DFT results

Electron carriers in In2 P2 Sr1 (space group No. 166) was studied in r²SCAN with spin–orbit coupling (remark: The undoped crystal's own electrons and holes change the coefficient by 10 μV/K or more up to 10¹⁸ per cm³ at 900 K, and the second set's often at heavier doping and lower temperature too. Those values hang on the gap, and on giving electrons and holes the same relaxation time. r2SCAN usually makes a gap too narrow. HSE06 gives these bands a gap of 0.95 eV), where its 600 K Seebeck coefficient when doped to 1e+18 carriers per cubic centimeter equals -371 μV/K, its 600 K Seebeck coefficient when doped to 1e+19 carriers per cubic centimeter equals -226 μV/K, its 600 K Seebeck coefficient when doped to 1e+20 carriers per cubic centimeter equals -200 μV/K and its 600 K Seebeck coefficient when doped to 1e+21 carriers per cubic centimeter equals -105 μV/K.
Electron carriers in beta-silver orthovanadate was studied in HSE06 with spin–orbit coupling, where its 600 K Seebeck coefficient when doped to 1e+18 carriers per cubic centimeter equals -534 μV/K, its 600 K Seebeck coefficient when doped to 1e+19 carriers per cubic centimeter equals -337 μV/K and its 600 K Seebeck coefficient when doped to 1e+20 carriers per cubic centimeter equals -155 μV/K.